DFT results

formula & system & theory & remark & result \\
\hline
m-hafnia & C at an interstitial site ($\mathrm{C_{i}}$) & DD-RSH-CAM & - & closest carbon–oxygen distance, charge state +4 1.26 Å; closest carbon–oxygen distance, charge state +2 1.29 Å; closest carbon–oxygen distance, charge state +1 1.41 Å; closest carbon–oxygen distance, charge state 0 1.45 Å \\
aqueous cleavage of the Si-H bond of Si(BH3⁻)(SiH3)(OH)-H (a cluster model of silicon with boron) by HF & 3 further explicit waters, etchant at 1 mol/L, an alternative to the lowest path found, dissociative path & DLPNO-CCSD(T)/CBS//B3LYP-D4 plus ωB97M-V/SMD solvation & this method missed its lab check; rough, as a constrained structure stands in for a saddle & largest free energy barrier at 25 °C measured from the reactants or any preceding minimum 125.7 kJ/mol \\
peroxide defect formed by hole self-trapping (charge state +2) in amorphous In-Ga-Zn-O (In:Ga:Zn = 4:1:1) & in a few-Å radius around an O site at the VB edge, original nearest neighbors Zn 1.98 Å, In 2.05 Å, In 2.13 Å & r2SCAN meta-GGA & a learned potential made the glass; not checked against measurements, and a related check on crystals missed; a single hole may be bound too weakly; one site in one model; the holes would rather be in the valence band & correlation energy U -0.45 eV \\
the reaction NH2* → NH* + H* on Si-terminated ZrSi2(021) (axes c < a < b) & - & optB88-vdW//rev-vdW-DF2 & not checked against measurements & ΔE of reaction with adsorbates at infinite separation -0.13 eV \\